Computed values

Calculations on the band of the antisymmetric Ru-C stretch of CH bonded to two C and Ru (mixed with the skeletal bend at CH bonded to two C and Ru; one mode per cell) at the reacting site before the step O-Ru(C5H5)* + H2O + H2O → O-Ru(OH)* + CpH + H2O (earlier: RuCp2 binds at O-H and loses Cp as CpH) on α-cristobalite SiO2(101) with 4.9 single silanols per nm² (1.6 nm² cell) with r2SCAN+rVV10 (remark: such values missed their lab check in r2SCAN+rVV10) yield a harmonic vibrational frequency of 477 1/cm and a harmonic wavenumber with deuterium substituted for hydrogen of 447 1/cm.